- Sc₃Ni₂Cu (space group P4/mmm, #123): DFT (r2SCAN) nearest neighbours (Sc–Ni) 2.73 Å, nearest neighbours (Sc–Cu) 2.80 Å
- ordered Mg₀.₂₅Zn₀.₇₅Pt (space group I4/mmm, #139): DFT (r2SCAN) nearest neighbours (Pt–Zn) 2.65 Å, nearest neighbours (Mg–Pt) 2.71 Å
- Mo₉Se₁₁ (space group Cmcm, #63): DFT (r2SCAN) nearest neighbours (Mo–Se) 2.52 Å
- Sr₂Au₃In₄Bi (space group P-4m2, #115): DFT (r2SCAN) nearest neighbours (Au–In) 2.68 Å, nearest neighbours (In–Bi) 2.95 Å, nearest neighbours (Sr–Au) 3.58 Å
- Na3BeAlSi2O8 (space group P21212): DFT (r2SCAN) nearest neighbours (Si–O) 1.61 Å, nearest neighbours (Be–O) 1.62 Å, nearest neighbours (Al–O) 1.75 Å, nearest neighbours (Na–O) 2.28 Å
- ordered NaI₀.₂Br₀.₈ (space group I4/mmm, #139): r²SCAN+rVV10 nearest neighbours (Na–Br) 2.90 Å, nearest neighbours (Na–I) 3.01 Å
- BaMg2AuGe (space group I4mm): DFT (r2SCAN) nearest neighbours (Au–Ge) 2.73 Å, nearest neighbours (Mg–Ge) 2.78 Å, nearest neighbours (Ba–Ge) 3.49 Å
- LaPd₅Sb₂ (space group Immm, #71): DFT (r2SCAN) nearest neighbours (Pd–Sb) 2.58 Å, nearest neighbours (La–Pd) 3.35 Å